- TiAg in Pm-3m: DFT-r2SCAN bulk modulus 116 GPa
- Lu4FeZn3 in P4/mmm: PET-OMat-S (machine-learned potential) bulk modulus 62 GPa
- Mg₂IrRhZn₄ in Amm2: PET-OMAD-S (machine-learned potential) bulk modulus 86 GPa
- ZrCrGaC in P3m1: MACE-MPA-0 (machine-learned potential) bulk modulus 132 GPa